First-principles data

According to LAK on r2SCAN geometries, an O atom (bonded to 2 Ga and 1 Zn; 3.43 Å from the defect) at an O vacancy (charge +2; the missing O was bonded to 1 In and 2 Zn; nearest metals Zn at 2.2 Å, In at 2.4 Å, Zn at 3.0 Å, Ga at 3.1 Å and Ga at 3.2 Å) in InGaZnO₄ in a low-density amorphous state at 5.24 g/cm³ (remark: such values missed their lab check; a learned potential made the glass) has an electric quadrupole coupling constant C_Q of the O-17 nucleus of 5.74 MHz.